Computed values

With LDA, we obtain for a (100) slab of Ir-Ni compound Ir3Ni [I4/mmm, #139] (5.6-Å-thick slab) a work function φ of 5.43 eV.

With HSE06, we obtain for the (001) surface of CaLaSe2 [I41/amd] (14.8 Å film) a computed bandgap energy of 0.00 eV.

Calculations on a neutral O interstitial in SnGe4SiN8 [F-43m] (28-atom cell, from the pure elements) with vdW-DF-C09 (remark: doubtful: it includes the strain energy of another functional's geometry) yield a formation energy of 0.76 eV.

With PBEsol, we obtain for a (11-20) slab of potassium indium hydride KInH [R-3m, #166] (5.1-Å-thick slab) an electron affinity (EA) of 2.31 eV.